{"formula": "Pb₄Rh₆O₁₉(100)", "sg": "I23", "case": "slab: large", "xc": "RPBE", "remark": "relaxed again to a volume 9% larger than its try's", "adsorption energy of OH by RPBE [eV]": 1.10}
{"formula": "Ni₃Al₂Si₃(0001)", "sg": "R3̄m", "xc": "RPBE", "adsorption energy of OH by RPBE [eV]": -1.33}
{"formula": "Ru2Ir3Pt2B5", "sg": "P3m1", "case": "(0001) surface, slab: large", "xc": "RPBE", "adsorption energy of OH by RPBE [eV]": 0.27, "adsorption energy of OOH by RPBE [eV]": 3.55, "adsorption energy of OH less that of OOH by RPBE [eV]": -3.29}
{"formula": "Rh₂Au₂Zn₃(001)", "sg": "I4/mmm", "xc": "RPBE", "adsorption energy of OH by RPBE [eV]": 0.93}
{"formula": "Pd₄TlSb₁₂(110)", "sg": "Im3̄", "case": "slab: large", "xc": "RPBE", "adsorption energy of OH by RPBE [eV]": 0.19}
{"formula": "ScHf3Pt4Ge4", "sg": "P-43m", "case": "(110) surface", "xc": "RPBE", "adsorption energy of OH by RPBE [eV]": -1.79, "adsorption energy of CO by RPBE [eV]": -1.37, "adsorption energy of OH less that of CO by RPBE [eV]": -0.42}
{"formula": "Nb₄Au₂TlCN(0001)", "sg": "R3m", "xc": "RPBE", "adsorption energy of OH by RPBE [eV]": 0.63}
{"formula": "Sc₃Ag₂Zn₂(110)", "sg": "I4/mmm", "xc": "RPBE", "adsorption energy of OH by RPBE [eV]": -2.13}
{"formula": "Ir₂₈Zn₂₈B(101̄)", "sg": "C2/m", "xc": "RPBE", "adsorption energy of OH by RPBE [eV]": -0.77, "adsorption energy of Cl by RPBE [eV]": -1.52, "adsorption energy of Cl less that of OH by RPBE [eV]": -0.74}
{"formula": "Cu₂₉Be₃Ge₄(0001)", "sg": "P31m", "xc": "RPBE", "adsorption energy of OH by RPBE [eV]": 0.29, "adsorption energy of Cl by RPBE [eV]": -0.79, "adsorption energy of Cl less that of OH by RPBE [eV]": -1.08}
{"formula": "ErAl3Ge3", "sg": "R-3", "case": "(11-23) surface", "xc": "RPBE", "adsorption energy of OH by RPBE [eV]": -0.94, "adsorption energy of Cl by RPBE [eV]": -1.40, "adsorption energy of Cl less that of OH by RPBE [eV]": -0.46}
{"formula": "KNiCr₄S₈(201̄)", "sg": "C2/m", "xc": "RPBE", "adsorption energy of OH by RPBE [eV]": 0.23}
{"formula": "CuBe₇Zn₄(0001)", "sg": "R3m", "xc": "RPBE", "adsorption energy of OH by RPBE [eV]": -1.71, "adsorption energy of Cl by RPBE [eV]": -1.55, "adsorption energy of Cl less that of OH by RPBE [eV]": 0.16}
{"formula": "La₂IrSi₃(111)", "sg": "Fmmm", "xc": "RPBE", "adsorption energy of OH by RPBE [eV]": -1.11}
{"formula": "ZrOs2Si2", "sg": "I4/mmm", "case": "(001) surface", "xc": "RPBE", "adsorption energy of OH by RPBE [eV]": -1.45, "adsorption energy of CO by RPBE [eV]": -0.86, "adsorption energy of OH less that of CO by RPBE [eV]": -0.59}
{"formula": "potarite (PdHg)", "sg": "P4/mmm", "case": "(110) face", "xc": "RPBE", "adsorption energy of OH by RPBE [eV]": 1.00}
{"formula": "FeTiMo₁₅S₃₁(001)", "sg": "P1", "xc": "RPBE", "adsorption energy of OH by RPBE [eV]": 0.07}
{"formula": "α-Al2O3", "sg": "R-3c", "case": "(0001) surface, slab: large", "xc": "RPBE", "adsorption energy of OH by RPBE [eV]": 0.95}
{"formula": "ScZrCu2As3", "sg": "P21/m", "case": "(001) surface", "xc": "RPBE", "adsorption energy of OH by RPBE [eV]": 1.13}
{"formula": "PdO₂(101̄0)", "sg": "P6₃mc", "xc": "RPBE", "adsorption energy of OH by RPBE [eV]": 1.14, "adsorption energy of OOH by RPBE [eV]": 4.33, "adsorption energy of OH less that of OOH by RPBE [eV]": -3.19}
{"formula": "CaIrZn₃(100)", "sg": "P4/nmm", "xc": "RPBE", "adsorption energy of OH by RPBE [eV]": -0.85, "adsorption energy of Cl by RPBE [eV]": -1.56, "adsorption energy of Cl less that of OH by RPBE [eV]": -0.71}